intermetallic U4CoPt3Sn2 in Amm2
functional: SevenNet-0 (machine-learned potential)
remark: doubtful: the cell and its end members may not have kept one structure
mixing energy relative to U2Co2Sn and U2Pt2Sn in the P4/mbm structure: 9.131 meV/atom